PET-OMAD-S (machine-learned potential) gives Mg2Hg2SSeTe2 (Cmm2) (at the lattice parameters of Cd2Hg2SSeTe2) (remark: without LO-TO splitting) an ω_max(Γ) of 301 cm-1.

r²SCAN+rVV10 predicts that Li2Ni3Si (R-3m) has a formation enthalpy of -0.3 eV atom⁻¹.

DFT (r2SCAN) gives Ba2LaNbO6 (C2/m) (-1% uniaxial strain along [100]) (remark: without LO-TO splitting) an ω_max(Γ) of 766 cm-1.

PET-OMat-S (machine-learned potential) gives Cd2Ag3 (Immm) (uniaxial [001] strain of -4.5%) (remark: without LO-TO splitting) an ω_max(Γ) of 142 cm-1.